Computed values

crystal; symmetry; case; method; e²qQ/h for ²⁵Mg [MHz]; atomic spin population (Voronoi partitioning) [electrons]
MgO; Fm-3m; Na on Mg's site next to a vacancy of Mg, charge 0, spin 3/2, about Cs symmetry, nucleus: Mg with 6 O at 2.00 to 2.22 Å, 4.7 Å from the atom with the most spin; PBEsol on HSE06 geometries; 1.88; 0.005